First-principles data

At the r²SCAN level, Zr₇Y₃Si₆ in P-62m, no. 189 shows a total magnetic moment per atom of 0.0 μ_B/atom. According to r²SCAN+rVV10, PbSb₂F₁₄ in P-1, no. 2 has a total magnetic moment per atom of 0.0 μ_B/atom. According to r²SCAN, BiB₃O₆ (BIBO) in P-1, no. 2 has a total magnetic moment per atom of 0.0 μ_B/atom. At the r²SCAN+rVV10 level, ScAlO3 in P63/mmc shows a total magnetic moment per atom of 0.0 μ_B/atom. According to r²SCAN, Sn₂IrMgLa in P4/nmm, no. 129 has a total magnetic moment per atom of 0.0 μ_B/atom. At the r²SCAN level, ReTeS in F-43m, no. 216 shows a total magnetic moment per atom of 0.0 μ_B/atom. At the GGA-PBE level, Cu₃Sb₄S₈ in Pm, no. 6 shows a total magnetic moment per atom of 0.0 μ_B/atom. According to r²SCAN+rVV10, CsPt5GaPb2 in P4/mmm has a total magnetic moment per atom of 0.0 μ_B/atom. At the r²SCAN+rVV10 level, vacancy-ordered double perovskite rubidium hexabromotellurate(IV) shows a total magnetic moment per atom of 0.0 μ_B/atom. According to vdW-DF-cx, RhTeCl in Pmmn, no. 59 has a total magnetic moment per atom of 0.0 μ_B/atom. At the r²SCAN level, LiSiBO₄ in Pc, no. 7 shows a total magnetic moment per atom of 0.0 μ_B/atom. At the r²SCAN level, Pt₃ScGe in P4mm, no. 99 shows a total magnetic moment per atom of 0.0 μ_B/atom. At the r²SCAN level, rutile iron dioxide shows a total magnetic moment per atom of 0.0 μ_B/atom. According to vdW-DF-cx, SrGeCl₄ in P2₁, no. 4 has a total magnetic moment per atom of 0.0 μ_B/atom. At the r²SCAN level, Lu₂SF₄ in P4/mbm, no. 127 shows a total magnetic moment per atom of 0.0 μ_B/atom. According to r²SCAN, GaZnNi₃Ba in P-6m2, no. 187 has a total magnetic moment per atom of 0.0 μ_B/atom.